Computed values

formula  space group  theory  remark  result
Mn7ZnN2  P4/mmm  DFT (r2SCAN)  -  rigidity modulus 94.3 GPa; E 229 GPa; ν 0.22; density ρ 6.54 g/cm3; bulk modulus −V(∂P/∂V) 135 GPa; universal anisotropy index A^U 0.10
Mg2ZrRh4Ge  P4/mmm  DFT (r2SCAN)  metallic, and in good metals electrons carry most of the heat  Wiedemann–Franz estimate of κ_e at room temperature 50 W/mK; Pugh's ductility index (B/G) 2.49; compressional wave velocity 5.51 km s⁻¹; transverse elastic wave velocity v_t 2.82 km s⁻¹; v_m 3.16 km s⁻¹; T_D 381 K; theoretical minimum κ_L 1.0 W/mK
SrYAgS3  C2/m  DFT (r2SCAN)  -  Ag–S nearest-neighbor distance 2.52 Å; Y–S nearest-neighbor distance 2.75 Å; Sr–S nearest-neighbor distance 3.00 Å
Sr2Rh3Sn4  Fmmm  DFT (r2SCAN)  -  real dielectric function ε_1(633 nm) -0.25; absorptive part ε_2 of the complex permittivity for 633 nm light 22
La2RuPt3Ga4  P-4m2  DFT (r2SCAN)  -  L* (CIELAB colour) 79; a* -3; CIELAB b* 3; C* value in CIELAB color space 4
Tl2TeS3  Pnma  r²SCAN+rVV10  -  ΔE_hull 0.0 meV/atom; cohesive energy E_c 3.02 eV atom⁻¹; density ρ 6.44 g/cm3; E_form (SOC) -0.229 eV atom⁻¹
Na2MgIn  F-43m  DFT (r2SCAN)  -  absorptive part of the interband relative permittivity at 3 eV 7.6; absorptive part of the interband relative permittivity at 5 eV 1.3
MgIn5S8  F-43m  DFT (r2SCAN)  -  absorption cross section per unit volume of a small sphere in water from 400 to 700 nm 0.98 μm²/μm³; absorption cross section per unit volume of a small sphere in water from 700 to 1350 nm 11 μm²/μm³
elpasolite Rb2NaGaF6  -  r²SCAN shifted to the HSE06 gap  -  photon energy at which the direct absorption coefficient reaches 10 μm⁻¹ 9.38 eV; α at 589 nm (direct transitions only) 0.00 per μm; photovoltaic efficiency limit of a 0.5 μm film from direct optical transitions 0.0 %
Mg3AuN  Pm-3m  DFT (r2SCAN)  -  absorptive part of the interband relative permittivity at 3 eV 5.6; absorptive part of the interband relative permittivity at 5 eV 5.7
YAlO3  Pmc2_1  hybrid DFT (HSE06)  -  computed E_g^dir 6.10 eV; computed band-gap energy (incl. SOC) 6.08 eV
Hg3HfSe2Cl6  P-3m1  r²SCAN+rVV10  -  in-plane electron effective mass m*_ab 0.79 m_e; effective electron mass in the c direction 1.8 m_e
Sr2Pd3AgGa4  P-4m2  DFT (r2SCAN)  -  N_4d(E_F) of Sr in states/(eV·Sr atom) 0.50; N_4d(E_F) of Pd in states/(eV·Pd atom) 0.23; N_4d(E_F) of Ag in states/(eV·Ag atom) 0.074; N_4s(E_F) of Ga in states/(eV·Ga atom) 0.066; N_4p(E_F) of Ga in states/(eV·Ga atom) 0.62
MgNiW2O8  P1  r²SCAN+U  -  C11 243 GPa; C12 90.2 GPa; C13 76.2 GPa; C22 233 GPa; C23 98.9 GPa; C33 185 GPa
Rh2VIn  I4/mmm  DFT (r2SCAN)  -  Rh-site V_zz 3.26 ×10²¹ V/m²; asymmetry parameter of the electric field gradient at Rh 0.14; V-site V_zz 5.43 ×10²¹ V/m²; asymmetry parameter of the electric field gradient at V 0.01; absolute value of the nuclear quadrupole coupling constant of vanadium 6.83 MHz; max. NQR freq. (V) 1.46 MHz
Ca2Pd2Sn3  C2/m  DFT (r2SCAN)  -  R at λ = 450 nm 52 %; R at λ = 550 nm 54 %; R at λ = 633 nm 56 %; R at λ = 650 nm 56 %